## Pb₆Lu₂O₉ [Cccm, orthorhombic]
an independent-particle absorption spectrum (r2SCAN, shifted to HSE06's gap) results
computed absorption onset relative to the band gap: 0.17 eV
optical anisotropy Δn (589 nm): 0.086
real part of the complex refractive index at 589 nm: 2.43

## Li₂CuGe [F-43m, cubic]
r2SCAN, from the Fermi surface results
average Drude plasma frequency: 7.00 eV